First-principles data

## KLaTi₂O₆ [No. 25]
DFT-PBE results
lattice constant a: 3.926 Å
lattice constant b: 7.856 Å
lattice constant c: 4.001 Å
density: 4.975 g/cm³
mean distance to the nearest neighbour: 2.066 Å
shortest distance from Ti to its first shell of neighbours: 1.859 Å

## Co₃Ni₃Cu₂ [No. 25], +1% biaxial strain in the (100) plane
DFT-PBEsol results
density of states within about 0.2 eV of the Fermi level: 1.100 states/eV per atom
spin polarisation near the Fermi level: -68.04 %
largest spin moment on one atom: 1.662 μB
energy relative to the unstrained cell: 2.590 meV/atom
mean in-plane stress, positive in tension: 3.946 GPa